When Co6Zn3SiGe2 [Cmmm] is calculated with MS2, the density of states within about 0.4 eV of the Fermi energy is 0.567 states/eV per atom. We ran r²SCAN+SOC on Ag2MgBa3 [#123] and found that its density of states within about 0.4 eV of the Fermi energy is 0.883 states/eV per atom. When AuAgYMg [#139] is calculated with WC, the density of states within about 0.4 eV of the Fermi energy is 0.577 states/eV per atom. When InY2Mg [#71] is calculated with r²SCAN, the density of states within about 0.4 eV of the Fermi energy is 0.633 states/eV per atom and the highest phonon frequency at q = 0 for the cell used in the calculation is 230.7 cm-1. When CrCuBaAs2 [#119] is calculated with r²SCAN+rVV10, the density of states within about 0.4 eV of the Fermi energy is 0.386 states/eV per atom, the spin polarization ratio near the Fermi energy is 94.80 % and the largest atomic spin magnetic moment is 3.215 μ_B. We ran rVV10 on VTaHf2S4Se4 [#12] and found that its density of states within about 0.4 eV of the Fermi energy is 0.404 states/eV per atom, its spin polarization ratio near the Fermi energy is 57.58 % and its largest atomic spin magnetic moment is 1.588 μ_B. When BiLa6S12 [#148] is calculated with BEEF-vdW (remark: doubtful), the density of states within about 0.4 eV of the Fermi energy is 0.361 states/eV per atom. We ran r²SCAN on D019 Rh3Mo and found that its density of states within about 0.4 eV of the Fermi energy is 0.783 states/eV per atom and its highest phonon frequency at q = 0 for the cell used in the calculation is 238.6 cm-1. We ran LDA on Re2NiSn3 [Cmmm] and found that its density of states within about 0.4 eV of the Fermi energy is 0.571 states/eV per atom. When MoHfGe [#62] (+1.5% uniaxial strain along [010], other dimensions held) is calculated with HISS, the density of states within about 0.4 eV of the Fermi energy is 0.286 states/eV per atom, the strain energy per atom is 2.879 meV/atom and the uniaxial stress (tension positive) is 3.714 GPa. When L10 ZnPt [P4/mmm] (on the lattice of MnPt) is calculated with MS-PBEl, the density of states within about 0.4 eV of the Fermi energy is 0.254 states/eV per atom. We ran PBEsol on Ti3Ni2In [P4/mmm] and found that its density of states within about 0.4 eV of the Fermi energy is 1.144 states/eV per atom and its highest phonon frequency at q = 0 for the cell used in the calculation is 304.0 cm-1. We ran LDA on NbHfTa2C2 [#2] and found that its density of states within about 0.4 eV of the Fermi energy is 0.435 states/eV per atom. When NiHfGe [#62] (on the lattice of TiNiGe) is calculated with rSCAN, the density of states within about 0.4 eV of the Fermi energy is 0.316 states/eV per atom. We ran HSE06 on Ga2AuPt3Mg4 [#5] and found that its density of states within about 0.4 eV of the Fermi energy is 0.266 states/eV per atom. When FeC2N2SeS [#8] is calculated with LDA (remark: not the ground state), the density of states within about 0.4 eV of the Fermi energy is 0.530 states/eV per atom, the spin polarization ratio near the Fermi energy is -68.54 % and the largest atomic spin magnetic moment is 3.101 μ_B. When NiV [#10] is calculated with LDA (remark: doubtful: the cells may differ in a second way, such as a distortion that only some of them made, so their differences needn't come from the stated change), the density of states within about 0.4 eV of the Fermi energy is 1.084 states/eV per atom. When In3TiSc2 [#123] is calculated with PBEsol (remark: doubtful: two programs disagree under PBEsol), the density of states within about 0.4 eV of the Fermi energy is 0.806 states/eV per atom and the largest atomic spin magnetic moment is 0.362 μ_B. We ran HISS on AgCu5Pt2La4 [#42] and found that its density of states within about 0.4 eV of the Fermi energy is 0.519 states/eV per atom. When Pd3Ag [R-3m] is calculated with r²SCAN, the density of states within about 0.4 eV of the Fermi energy is 0.892 states/eV per atom. We ran r²SCAN on Au2V5Zr [#115] and found that its density of states within about 0.4 eV of the Fermi energy is 1.229 states/eV per atom, its highest phonon frequency at q = 0 for the cell used in the calculation is 286.3 cm-1 and its V3Au–Zr3Au mixing energy (Pm-3n endmembers as reference) is 70.79 meV/atom.